Crystal & Space group & Method & Electrons per atom (filled shells, Tl 6s) & Band centre from the valence band top (filled shells, Tl 6s) [eV] & Electrons per atom (filled shells, Tl 6p) & Electrons per atom (filled shells, Ba 5p) & Band centre from the valence band top (filled shells, Ba 5p) [eV] & Electrons per atom (filled shells, I 5p) \\
\hline
thallium barium iodide (Tl$_{2}$Ba$_{3}$I$_{8}$) & C2/m & r2SCAN+rVV10 & 2.0 & -3.77 & 0.9 & 6.0 & -12.33 & 5.6 \\